DFT results

compound	system	theory	remark	O 1s binding energy (referenced to the vacuum level of the adsorbate-free surface, calibrated to one measured line) [eV]	O 1s core-level shift with respect to the substrate line [eV]
dehydrated a-SiO₂ surface carrying free OH groups (1.4 per nm²) alongside strained, exposed Si atoms	surface O atom (bonded to Si, and to W of the adsorbate; 0.8 Å below the adsorbate-free surface's top heavy atom) beside reacted WF6 (split into F5W (on O) and F (on Si)), coverage 0.69 per nm²	HSE06 ΔSCF on r2SCAN+rVV10 geometries	its lab check passed, but had no case like this; one small patch, and a learned potential made the glass; the surface is metastable, as it has a lower form; other products may be lower	538.62	0.46